{"formula": "RbLaSiC4N8", "sg": "I-4, tetragonal", "case": "neutral N vacancy defect (3-fold site), supercell size: 30 atoms", "xc": "DFT-PBEsol", "net spin moment of the cell [μB]": 1, "largest spin moment on one atom [μB]": 0.158}
{"formula": "ScBiO3", "sg": "R-3", "case": "neutral Sc vacancy, 30-atom cell", "xc": "LAK", "net spin moment of the cell [μB]": 1, "largest spin moment on one atom [μB]": 0.183}
{"formula": "CdZnTe2", "sg": "P-4m2, tetragonal", "case": "neutral antisite Cd on the Te sublattice (next to 4 Cd), supercell size: 32 atoms", "xc": "DFT-r2SCAN", "remark": "doubtful: two programs disagree under PBEsol", "net spin moment of the cell [μB]": 2}
{"formula": "rhombohedral BaTiO3", "sg": "R3m, rhombohedral", "case": "Cr dopant on a Ti site, 7.14% Cr doping", "xc": "DFT-HSE06", "net spin moment of the cell [μB]": 2, "largest spin moment on one atom [μB]": 1.966}
{"formula": "double perovskite Ca2NiWO6", "case": "N dopant on an O site (site 3 of 3), substitution level 1/24", "xc": "AK13", "net spin moment of the cell [μB]": 7, "largest spin moment on one atom [μB]": 1.661}
{"formula": "Ba3TiFe2O9", "sg": "P-3m1, trigonal", "case": "neutral Fe vacancy defect, supercell size: 30 atoms", "xc": "DFT-HSE06", "net spin moment of the cell [μB]": 10, "largest spin moment on one atom [μB]": 3.026}
{"formula": "Li4Ca3Si2N6", "sg": "C2/m, monoclinic", "case": "neutral Li vacancy defect, supercell size: 30 atoms", "xc": "DD-RSH-CAM", "remark": "doubtful", "net spin moment of the cell [μB]": 0.000, "largest spin moment on one atom [μB]": 0.001}
{"formula": "MnSe", "sg": "Amm2, orthorhombic", "case": "As dopant on a Se site (5-fold site), substitution level 1/12", "xc": "DFT-PBEsol", "remark": "doubtful", "net spin moment of the cell [μB]": 0.258, "largest spin moment on one atom [μB]": 3.565}
{"formula": "Cs2PdSeTe", "sg": "Cm, monoclinic", "case": "As dopant on a Te site, substitution level 1/7", "xc": "vdW-DF2", "net spin moment of the cell [μB]": 1, "largest spin moment on one atom [μB]": 0.232}
{"formula": "Mg3Cd3Zn2O8", "sg": "Amm2, orthorhombic", "case": "neutral Zn vacancy defect, supercell size: 32 atoms", "xc": "DFT-PBEsol", "remark": "doubtful: the moment doesn't fit the electron count, so bands are partly filled on this k-mesh", "net spin moment of the cell [μB]": 0.848, "largest spin moment on one atom [μB]": 0.135}
{"formula": "HfSe", "sg": "I4_1md, tetragonal", "case": "Bi dopant on a Hf site, substitution level 1/18", "xc": "DFT (LDA)", "remark": "doubtful", "net spin moment of the cell [μB]": 0.406, "largest spin moment on one atom [μB]": 0.039}
{"formula": "IrTe6I3", "sg": "R-3c, rhombohedral", "case": "Fe dopant on an Ir site, substitution level 1/4", "xc": "DFT-PBEsol", "net spin moment of the cell [μB]": 1, "largest spin moment on one atom [μB]": 1.452}
{"formula": "CaAl2O4", "sg": "P2_1/m, monoclinic", "case": "Ni dopant on a Ca site, substitution level 1/4", "xc": "r2SCAN+rVV10", "net spin moment of the cell [μB]": 2, "largest spin moment on one atom [μB]": 1.660}
{"formula": "Cd3SSe2", "sg": "P31m, trigonal", "case": "As dopant on a Se site (site 2 of 2), substitution level 1/12", "xc": "optB88-vdW", "remark": "doubtful", "net spin moment of the cell [μB]": 0.000, "largest spin moment on one atom [μB]": 0.000}
{"formula": "CuPtF6", "sg": "P-1, triclinic", "case": "Ga dopant on a Cu site (site 1 of 2), substitution level 1/6", "xc": "DFT-PBEsol", "net spin moment of the cell [μB]": 4, "largest spin moment on one atom [μB]": 0.599}
{"formula": "RhCoNiAl3", "sg": "P4mm, tetragonal", "case": "Cu dopant on a Rh site, substitution level 1/4", "xc": "DFT-r2SCAN", "remark": "doubtful", "net spin moment of the cell [μB]": 3.112}